DFT results

| Crystal | Symmetry | System | Method | Remark | Result |
|---|---|---|---|---|---|
| oxygen interstitial at the 40.5° asymmetric Σ23 grain boundary (5 $\bar{1}$4 3)/($\bar{5}$ $\bar{1}$3 6) in body-centered cubic molybdenum | - | site ranked 8 of 86 by stability with a machine-learned interatomic potential (1 = most stable), 0.66 solute atoms/nm² | LAK + Landauer transport | the same calculation in r2SCAN missed its lab check on pure metals' clean boundaries | specific resistance added to the clean boundary's 0.1 fΩ m²; specific resistance 1.07 fΩ m²; mean electron reflection probability (incident from the (5 -14 3) grain) 56.1 %; mean electron reflection probability (incident from the (-5 -13 6) grain) 55.4 %; Landauer conductance per area 0.5187 ×10¹⁵ S/m² |
| β-Si3N4(0001) with 6.0 NH2 and 6.0 NH per nm², after adsorbing 4.0 HCl per nm² | - | 1.50 nm² cell | r2SCAN+rVV10 | - | mean Bader charge (added H bonded to 1 N) 0.47 e; mean H-N bond length (added H bonded to 1 N) 1.042 Å |
| one Fe atom on suspended graphene containing a single C vacancy | - | - | rev-vdW-DF2 on r2SCAN+rVV10 geometries | not checked against measurements; an electronic state is unsure; leaving the opening costs more | barrier to pass through the sheet from where it lands 2.64 eV |
| cubic gold (Au) | Fm$\bar{3}$m | self-supporting film (orientation (110), thickness 3.06 nm), d = 21 ML, current parallel to [1$\bar{1}$0], T = 300 K | DFT-r2SCAN | not checked against measurements | ballistic conductance per width (Fermi level shifted by -0.2 eV) 34.6 G₀/nm; ballistic conductance per width (Fermi level shifted by -0.1 eV) 35.4 G₀/nm; ballistic conductance per width (Fermi level shifted by +0.1 eV) 36.3 G₀/nm; ballistic conductance per width (Fermi level shifted by +0.2 eV) 36.3 G₀/nm |